tetragonal ThOs2Si2 (I4/mmm, No. 139), +1.5% uniaxial strain along [001] by optB88-vdW => calculated bandgap energy 0.00 eV
ZrCl4 (P2/c), +2.4% shear strain between [001] and [010] by hybrid DFT (HSE06) => calculated bandgap energy 4.84 eV
Zr5SiN8 (I-4) by PBE0@PBE => calculated bandgap energy 3.23 eV
orthorhombic BaSrZr2O6 (Pmm2, No. 25) by HSE06@PBE => calculated bandgap energy 5.14 eV
monoclinic In2GaAlS6 (Cm, No. 8) by HSE06@PBE => calculated bandgap energy 1.97 eV
monoclinic Y6AlGaN8 (C2/m, No. 12), on the lattice of Y6ScGaN8 by SCAN => calculated bandgap energy 1.05 eV
hexagonal gallium(III) arsenide (GaAs) (P6_3/mmc, No. 194) by WC => calculated bandgap energy 0.00 eV [experiment: GaAs (phase not stated): band gap = 1.42 eV (298 K, direct, intrinsic)]
orthorhombic Ti2CoNiGe2 (Pmn2_1, No. 31), -1.2% biaxial strain in the (001) plane by DFT (PBE) => calculated bandgap energy 0.00 eV
orthorhombic CdZnGeO4 (Imma, No. 74), +1% biaxial strain in the (010) plane by r2SCAN0 => calculated bandgap energy 3.58 eV
TiMoS2Se2 (P3m1) by LDA+SOC => calculated bandgap energy 0.00 eV
hexagonal gallium(II) sulfide (GaS) (P6_3mc, No. 186), +2.25% shear strain between [1-100] and [11-20] by r2SCAN+rVV10 => calculated bandgap energy 1.70 eV [experiment: unstrained GaS (β): band gap = 2.5 eV (indirect)]
AgGaSSe, sheet, on the lattice of InGaSSe by DFT (LDA) => calculated bandgap energy 0.00 eV